{"compound": "In2Ga2Se3Te", "system": "sheet", "method": "DFT-PBEsol", "remark": "doubtful", "conduction band minimum below the vacuum level [eV]": 4.14}
{"compound": "HfZrS4", "system": "sheet, +2.4% uniaxial strain along a shortest lattice vector, other dimensions held", "method": "DFT-PBEsol", "conduction band minimum below the vacuum level [eV]": 5.27}
{"compound": "ordered PbTe0.75Se0.25", "system": "two-dimensional (2D) nanosheet", "method": "r²SCAN+rVV10", "remark": "doubtful", "conduction band minimum below the vacuum level [eV]": 3.36}
{"compound": "gallium telluride", "system": "two-dimensional (2D) nanosheet, strained -2.4% along both in-plane axes", "method": "DFT-PBEsol", "conduction band minimum below the vacuum level [eV]": 3.74}
{"compound": "tungsten diselenide", "system": "two-dimensional (2D) nanosheet, at the lattice parameters of WS2", "method": "DFT-r2SCAN", "conduction band minimum below the vacuum level [eV]": 3.50}
{"compound": "AuGaBr4", "system": "two-dimensional (2D) nanosheet", "method": "DFT-HSE06", "conduction band minimum below the vacuum level [eV]": 4.53}
{"compound": "PtZrTiS6", "system": "two-dimensional (2D) nanosheet", "method": "DFT-PBE", "conduction band minimum below the vacuum level [eV]": 5.25}
{"compound": "PbZnTe2", "system": "two-dimensional (2D) nanosheet, strained -0.5% along both in-plane axes", "method": "AM05", "remark": "doubtful", "conduction band minimum below the vacuum level [eV]": 3.96}
{"compound": "HfZrN2I2", "system": "sheet", "method": "DFT (LDA)", "remark": "doubtful", "conduction band minimum below the vacuum level [eV]": 4.41}
{"compound": "BiSbSe3", "system": "two-dimensional (2D) nanosheet", "method": "DFT-PBE", "conduction band minimum below the vacuum level [eV]": 5.05}
{"compound": "ordered GeTe0.5Se0.5", "system": "two-dimensional (2D) nanosheet, uniaxial ε = +1% along the shortest lattice translation", "method": "rSCAN", "remark": "doubtful", "conduction band minimum below the vacuum level [eV]": 3.66}
{"compound": "Bi2Se3", "system": "sheet", "method": "DFT (LDA)", "conduction band minimum below the vacuum level [eV]": 5.31}